Calculated properties

compound	case	theory	largest opening diameter after removal of the most weakly bound molecule [Å]	van der Waals surface coverage	maximum opening diameter [Å]	⟨z_top⟩ of the adsorbed molecules relative to the surface [Å]
pristine W(110)	full inhibitor layer of 1,3-diisopropylimidazol-2-ylidene (bound by IiPr → C9H15N2* + ½ H2), 1.48 nm² supercell, coverage of 1.3 molecules/nm²	r2SCAN+rVV10	6.7	0.71	3.4	4.9